| compound | space group | system | theory | remark | computed band gap Eg [eV] |
|---|---|---|---|---|---|
| Al2 Au7 Mg1 | No. 139 | - | HSEsol | - | 0.00 |
| InAl3PAs3 | R3m | (11-20) surface, 10.1 Å film | HSE | - | 1.53 |
| Fe10Si | - | (100) film, about 10 Å thick | HSE | - | 0.00 |
| CuS2C2O6F6 | P-1 | sheet, 2 layers | r2SCAN+D4 | - | 0.98 |
| Mn2 Se4 Ti1 | No. 8 | (010) surface plane, 8.7-Å-thick slab | HSE | - | 0.00 |
| Ba1 Sn5 Te6 | No. 12 | (010) surface plane, 13.6-Å-thick slab | GGA-PBEsol | - | 0.40 |
| BaFeN3 | C2/m | - | HSE | doubtful | 0.34 |
| CaMgSc2Zn4 | R-3m | (10-10) surface, 4.1 Å film | HSE | - | 0.00 |
| Al5 Ni1 Rh6 | No. 65 | (010) surface plane, 12.6-Å-thick slab | r²SCAN | - | 0.00 |
| Ga1 Hf3 Mn1 Sb2 Zr2 | No. 38 | - | rev-vdW-DF2 | - | 0.00 |
| Al1 Mg4 Sc5 | No. 123 | - | HSE | - | 0.00 |
| Bi1 S3 Sc4 | No. 47 | - | HSE | - | 0.00 |